Computed values

According to rev-vdW-DF2, HfSn3O8 (space group Pmmm) (+0.75% shear strain between [100] and [001]) has an electron band mass of 0.23 m_0.
At the WC level, K2HF (space group #123) (biaxially strained by +2% in the (110) plane) shows an electron band mass of 0.74 m_0.
At the PBE level, GaAl3O6 (space group #146) (in the ScAl3O6 lattice) shows an electron band mass of 0.36 m_0.
At the PBE level, Sr2ZrO4 (space group #55) (biaxially strained by -0.5% in the (010) plane) shows an electron band mass of 0.73 m_0.
At the PBE level, Cd3HgZn2S6 (space group #8) (+2.4% strain along the [100] axis, no transverse cell relaxation) shows an electron band mass of 0.11 m_0.
At the PBEsol level, K4AgAuBi2 (space group #12) ((100) biaxial strain, ε_∥ = +1%, ε_⊥ = 0) shows an electron band mass of 0.21 m_0.
According to r2SCAN, LaAlGa2O6 (space group R3) has an electron band mass of 0.34 m_0.
According to PBEsol, cubic CsPbBr3 (space group #221) has an electron band mass of 0.19 m_0.